Simulation summary

Compound, Symmetry, Case, Method, Result, experimental value
Lu3Y2Pt2In, I4cm, -, DFT-r2SCAN, density 10.08 g/cm³; energy above competing phases 39 meV/atom; cohesive energy 5.29 eV/atom; states at Fermi level 1.00 per eV per atom, -
BiICl2, C2, -, vdW-DF3-opt2, density 4.71 g/cm³, -
LiAlS2, P1, no spin, DFT-r2SCAN, density 2.06 g/cm³; cohesive energy 4.21 eV/atom, -
In4TiGe3O14, P21/m, -, DFT-r2SCAN, density 6.70 g/cm³; energy above competing phases 26 meV/atom; cohesive energy 5.01 eV/atom, -
C49 zirconium disilicide, -, -, r2SCAN+rVV10, density 4.90 g/cm³; energy above competing phases -15 meV/atom; cohesive energy 5.89 eV/atom; states at Fermi level 0.21 per eV per atom, "density 4880 kg/m³, or 4.88 g/cm³ (orthorhombic)"
HfV2N, P4/nmm, -, r2SCAN+rVV10, density 9.49 g/cm³; energy above competing phases -31 meV/atom; cohesive energy 6.37 eV/atom; states at Fermi level 0.57 per eV per atom, -
AuGa, Pnma, -, DFT-r2SCAN, density 12.48 g/cm³; energy above competing phases -19 meV/atom; cohesive energy 3.35 eV/atom; states at Fermi level 0.24 per eV per atom, -
Ra3Pd8, C2/m, -, BEEF-vdW, density 9.06 g/cm³; states at Fermi level 0.65 per eV per atom, -
Mg4Rh2Pt, I4/mmm, -, DFT-r2SCAN, density 7.50 g/cm³; energy above competing phases 16 meV/atom; cohesive energy 3.93 eV/atom; states at Fermi level 0.31 per eV per atom, -
lithium magnesium orthophosphate, Cmcm, -, DFT-r2SCAN, density 3.10 g/cm³; energy above competing phases 13 meV/atom; cohesive energy 5.34 eV/atom, -
TlHf2Te4, R3m, -, r2SCAN+rVV10, density 8.33 g/cm³; energy above competing phases 26 meV/atom; cohesive energy 4.49 eV/atom; states at Fermi level 0.50 per eV per atom, -
HfNiGa2, I4mm, -, DFT-r2SCAN, density 10.45 g/cm³; energy above competing phases -15 meV/atom; cohesive energy 4.75 eV/atom; states at Fermi level 0.34 per eV per atom, -
SnF3, R-3, -, DFT-r2SCAN, density 4.28 g/cm³; energy above competing phases 29 meV/atom; cohesive energy 4.05 eV/atom, -
lutetium oxide fluoride, R-3m, -, r2SCAN+D4, density 8.50 g/cm³; energy above competing phases 124 meV/atom, -
AuCu3-type TmPt3, -, -, DFT-r2SCAN, density 18.74 g/cm³; energy above competing phases -140 meV/atom; states at Fermi level 0.72 per eV per atom, -
Mg3Pd, P63/mmc, -, DFT-r2SCAN, density 3.84 g/cm³; energy above competing phases 26 meV/atom; cohesive energy 2.70 eV/atom; states at Fermi level 0.46 per eV per atom, -
SrYScO4, P4122, -, DFT-r2SCAN, density 4.41 g/cm³; energy above competing phases 47 meV/atom; cohesive energy 6.63 eV/atom, -
hafnium(IV) telluride, P6_3mc, -, r2SCAN+rVV10, density 7.66 g/cm³; energy above competing phases 7 meV/atom; cohesive energy 4.87 eV/atom; states at Fermi level 0.14 per eV per atom, -
ilmenite cadmium metatitanate, -, -, DFT-r2SCAN, density 5.85 g/cm³; cohesive energy 5.40 eV/atom, density 5.8 g/cm³ (ilmenite)
LaThTe6, Amm2, -, vdW-DF3-opt2, density 7.46 g/cm³; energy above competing phases -23 meV/atom; states at Fermi level 0.24 per eV per atom, -
LiBa2P, P6_3/mmc, -, BEEF-vdW, density 3.52 g/cm³; states at Fermi level 0.73 per eV per atom, -
La2ScAg, Fm-3m, -, DFT-PBE, density 6.10 g/cm³; cohesive energy 3.75 eV/atom; states at Fermi level 1.11 per eV per atom, -
K2CdSiO4, Pc, -, DFT-r2SCAN, density 3.72 g/cm³; cohesive energy 4.56 eV/atom, -
Mn4Cu3As4, Pm, -, DFT-r2SCAN, density 6.75 g/cm³; energy above competing phases 54 meV/atom; cohesive energy 3.55 eV/atom; states at Fermi level 0.29 per eV per atom, -